Computed values

Calculations on Mn at the Σ13(510)[001] symmetric tilt GB in bcc Mo (substituted for Mo, areal solute concentration 1.32 atoms/nm²) with r²SCAN yield a minimum Mn–Mo separation of 2.50 Å, a net Bader charge of the Mn solute atom of 0.04 e and a GB expansion along the plane normal, referenced to the clean GB of -0.04 Å.